Calculated properties

r2SCAN+rVV10 with HSE06 band edges run on trigonal TiSe₂(0001) on a rock-salt MgO(100) substrate (remark: this method failed a lab check: a barrier's change between two metals on one substrate) finished: Schottky barrier to the conduction band = 5.59 eV, Schottky barrier to the valence band = 1.10 eV
r2SCAN+rVV10 run on perovskite GdScO₃(100) on top of cubic Ge(110), lattice match 2 finished: separation work = 1.38 J/m^2, shortest nearest-neighbour distance across the interface = 1.91 Å, interface dipole Δ = -1.38 eV
r2SCAN+rVV10 with HSE06 band edges run on monoclinic As₂Te₃(001)/tetragonal GeO₂(100) heterointerface finished: band offset VBM(film) − VBM(substrate) = 3.95 eV, band offset CBM(film) − CBM(substrate) = 0.867 eV
HSE06 with r2SCAN's spin-orbit shift run on BiOCl/PtSeTe van der Waals heterostructure finished: calculated band gap of the bottom layer = 1.13 eV, calculated band gap of the top layer = 3.51 eV
r2SCAN+rVV10 with HSE06 band edges run on anti-Ruddlesden-Popper Ca₄P₂O(101)/cubic InP(100) heterointerface, lattice match 2 finished: band offset VBM(film) − VBM(substrate) = 0.170 eV, band offset CBM(film) − CBM(substrate) = 0.824 eV
r²SCAN run on GaP(001)–Gd interface finished: γ_int = -2.84 J/m^2
r2SCAN+rVV10 with HSE06 band edges run on rhombohedral RbHoO₂(101̄4)/tetragonal CuInSe₂(101) heterointerface (remark: 4f levels left out) finished: band offset VBM(film) − VBM(substrate) = -1.07 eV, band offset CBM(film) − CBM(substrate) = 3.25 eV
r2SCAN+rVV10 with HSE06 band edges run on tetragonal AgAlSe₂(101)/rhombohedral InSe(0001) heterointerface finished: band offset VBM(film) − VBM(substrate) = -0.239 eV, band offset CBM(film) − CBM(substrate) = 0.950 eV